Computed values

At the RPBE//rev-vdW-DF2 level, Ru(C2H5)Cp(CO)2 adsorbed on Ru(10-15) precovered with 8.9 CO per nm² (surface cell area 1.69 nm²) (remark: the same calculation in rev-vdW-DF2 missed its lab check on clean surfaces; it binds differently on the clean surface) shows an E_ads − E_ads(clean surface), positive if weaker of 2.71 eV.

According to rev-vdW-DF2, SiH2Cl on the Si-terminated tetragonal MoSi2(112) surface at an initial Br coverage of 6.5 atoms/nm² (surface cell area 1.24 nm²) (remark: this method missed its lab check on clean surfaces; the surface itself rearranges; the layer rearranges into a higher form than its reference, and a lower one may exist; an adsorbed state may be short-lived; the layer has a lower arrangement that the search missed) has an E_ads − E_ads(clean surface), positive if weaker of 0.81 eV.

At the r²SCAN+rVV10//rev-vdW-DF2 level, NbF5 on Si-terminated NbSi2(10-12) with 3.3 preadsorbed N(CH3)2 per nm² (surface cell area 1.53 nm²) (remark: the same calculation in rev-vdW-DF2 missed its lab check on clean surfaces; the surface itself rearranges; an adsorbed state may be short-lived; a ligand has nearly left the adsorbed molecule; the search may have missed a lower arrangement of the layer) shows an E_ads − E_ads(clean surface), positive if weaker of -0.23 eV.

At the optB88-vdW//rev-vdW-DF2 level, RhCl3 on Al/Rh-terminated RhAl(110) with 4.9 preadsorbed C2H5 per nm² (surface cell area 1.01 nm²) (remark: the same calculation in rev-vdW-DF2 missed its lab check on clean surfaces; an adsorbed state may be short-lived; it may split as it lands) shows an E_ads − E_ads(clean surface), positive if weaker of 1.30 eV.